First-principles data

crystal, symmetry, functional, result
Ho3Sc2S7, Cm, r2SCAN meta-GGA, formation energy from the elements -2.3 eV atom⁻¹
InTa2Se4, Imm2, "r²SCAN, intrinsic part, bands filled at 300 K", collinear spin Hall conductivity from r2SCAN with spins parallel to the spin current 45 ħ/e S/cm; spin Hall conductivity (r2SCAN) -49 ħ/e S/cm